Within HSE06, Ru3Al2B2 (100) (Cmmm) (4.5 Å film) is found to have a calculated band gap of 0.0 eV.
The (11-20) surface of MgLaPdAg (R3m) (9.3 Å film) was studied in r2SCAN+rVV10, where its calculated band gap equals 0.0 eV.
Mo3S2SeTe3 (Cm) was studied in HSE06, where its calculated band gap equals 1.2 eV.
A (11-20) film of SrPdSb (about 9 Å thick (on the ordered crystal's own axes), with Bi for the outermost Sb) was studied in LDA, where its calculated band gap equals 0.0 eV.
In the lab, bulk Sn (α, Fd-3m) shows a band gap of 0.0 eV (300 K). Within HSE12, the (0001) surface of hcp Sn (P63/mmc) (21.3 Å film) is found to have a calculated band gap of 0.0 eV.
Experimentally, bulk La2Ti2O7 (monoclinic perovskite, P21) has a band gap of 3.8 eV. Within vdW-DF2, lanthanum dititanate (110) (C2/m) (11.6 Å film) is found to have a calculated band gap of 3.7 eV.
Within HSE06, MgY2Zn2Cd2 (C2/m) is found to have a calculated band gap of 0.0 eV.
RbKCaH4 (100) (I4mm) (4.4 Å film) was studied in LDA, where its calculated band gap equals 3.1 eV.
Within HSE06, Pt3Cu4 (100) (C2/m) (10.4 Å film) is found to have a calculated band gap of 0.0 eV.
MgGa (Cmcm) was studied in HSE06, where its calculated band gap equals 0.0 eV.
Within PBEsol+DMFT, NbMnRuAl (F-43m) is found to have a calculated band gap of 0.0 eV.
Within HISS, SrMnF6 (11-20) (R-3m) (3.6 Å film) is found to have a calculated band gap of 6.5 eV.
Experiment gives PdS (P42/m) a band gap of 1.6 eV. palladium sulfide (P4_2/mmc) was studied in TASK (remark: doubtful: so small a gap may close between the k-points), where its calculated band gap equals 0.1 eV.
Zr2Hf4SeS (Amm2) was studied in HSE06, where its calculated band gap equals 0.0 eV.
ZrTiSi4 (100) (Pmma) (7.2 Å film) was studied in HSE06, where its calculated band gap equals 0.0 eV.
Within PBEsol, Mg2SbPO6 (Cmcm) is found to have a calculated band gap of 3.3 eV.
Within HISS, GdFe2B2 (100) (I4/mmm) (5.4 Å film) is found to have a calculated band gap of 0.0 eV.
Within r2SCAN, tungsten dioxide (Fm-3m) is found to have a calculated band gap of 0.0 eV.
ScNbGe (P4/nmm) was studied in r2SCAN+SOC, where its calculated band gap equals 0.0 eV.
The (10-10) surface of Sc2Rh4ZnSn (R-3m) (6.4 Å film) was studied in vdW-DF, where its calculated band gap equals 0.0 eV.
Within HSE06, RuNiSi (100) (Pnma) (8.2 Å film) is found to have a calculated band gap of 0.0 eV.
Within HSE06, TaMo10 (100) (C2/m) (5.6 Å film) is found to have a calculated band gap of 0.0 eV.
Within r2SCAN+rVV10, LaCuO3 (010) (Ama2) (12.7 Å film) is found to have a calculated band gap of 0.9 eV.
NaAg4Cl5 (100) (I4/mmm) (7.7 Å film) was studied in HSE06, where its calculated band gap equals 2.9 eV.
Within HSE06, Nb3Al2C (001) (P4_132) (7.1 Å film) is found to have a calculated band gap of 0.0 eV.
Within HSE06, a (100) film of Pt4Ni5 (about 8 Å thick ({110} on the underlying cubic axes)) is found to have a calculated band gap of 0.0 eV.
Measurements on bulk CaCl2 (Pnnm) find a band gap of 10.5 eV (single crystal, XPS and quantum yield). Within HSE06, the (101) surface of CaCl2 (P42/mnm) (3.5 Å film) is found to have a calculated band gap of 5.6 eV.
Within evGW0@PBEsol, Y2Sc6AlGaN10 (C2) is found to have a calculated band gap of 1.3 eV.
Within HSEsol+SOC, Mg3Sc2Co2 (P2/m) is found to have a calculated band gap of 0.0 eV.
Within r2SCAN, Ag5Sn (R32) is found to have a calculated band gap of 0.0 eV.
A sheet of TiP2O6F2 (P-3m1) (2 layers) was studied in HSE06+D3, where its calculated band gap equals 4.1 eV.
Within HSE12s, TiPt2Al4 (11-20) (R-3m) (10.7 Å film) is found to have a calculated band gap of 0.0 eV.